Task: estimate the r2SCAN meta-GGA result for U2Cu4P5 (uranium copper phosphide) [I4/mmm] (remark: doubtful).
Answer: heat of formation -0.62 eV atom⁻¹

Task: estimate the BEEF-vdW result for NbIrCo [P63/mmc].
Answer: heat of formation -0.40 eV atom⁻¹

Task: estimate the rSCAN result for In5GaAs3Sb3 [Pmm2] (remark: doubtful: it includes the strain energy of another functional's geometry).
Answer: heat of formation -0.29 eV atom⁻¹

Task: estimate the HSE06 hybrid DFT result for ordered Mg0.4Zn0.6Se [Imm2].
Answer: heat of formation -1.08 eV atom⁻¹

Task: estimate the r2SCAN-L result for BaAg2TiSSe3 [Cm].
Answer: heat of formation -1.11 eV atom⁻¹

Task: estimate the optB88-vdW result for ZrCr2SiC4 [P3m1] (remark: doubtful: it includes the strain energy of another functional's geometry).
Answer: heat of formation 0.03 eV atom⁻¹

Task: estimate the r2SCAN meta-GGA result for Sr2Ag2NiO2Se2 [I4/mmm].
Answer: heat of formation -1.49 eV atom⁻¹

Q: What does DFT (PBEsol) give for CaAg2Se4 (calcium silver selenide) [I41/a]?
A: The heat of formation is -0.49 eV atom⁻¹.

Task: estimate the DFT (PBEsol) result for CsErO2 [R-3m].
Answer: heat of formation -2.57 eV atom⁻¹

Q: What does HSE06 hybrid DFT give for the Mn-Fe-Co-Pd compound MnFeCo20Pd2 [Amm2] (remark: doubtful: it includes the strain energy of another functional's geometry)?
A: The heat of formation is 0.02 eV atom⁻¹.

Task: estimate the DFT (PBEsol) result for SnSi5 (tin silicide) [C222].
Answer: heat of formation 0.08 eV atom⁻¹

Q: What does HSE06 hybrid DFT give for MgPd2Ga [Fm-3m]?
A: The heat of formation is -0.87 eV atom⁻¹.